Simulation summary

Task: estimate the PBEsol+DMFT result for cubic Laves phase LaNi2.
Answer: largest screened d-shell local moment in the paramagnetic phase 0.048 Bohr magnetons, max. d-shell μ_inst 1.026 Bohr magnetons and quasiparticle mass renormalization 1.311

Q: What does PBEsol+DMFT give for orthorhombic CuO2Sr (-1% biaxial strain in the (010) plane)?
A: The largest screened d-shell local moment in the paramagnetic phase is 0.794 Bohr magnetons and the max. d-shell μ_inst is 0.922 Bohr magnetons.

Task: estimate the PBEsol+DMFT result for BaRh2Sb (space group R-3m).
Answer: largest screened d-shell local moment in the paramagnetic phase 0.038 Bohr magnetons, max. d-shell μ_inst 1.083 Bohr magnetons and quasiparticle mass renormalization 1.106

Task: estimate the PBEsol+DMFT result for Ru2ScZr (space group I4/mmm).
Answer: largest screened d-shell local moment in the paramagnetic phase 0.000 Bohr magnetons, max. d-shell μ_inst 1.444 Bohr magnetons and quasiparticle mass renormalization 1.064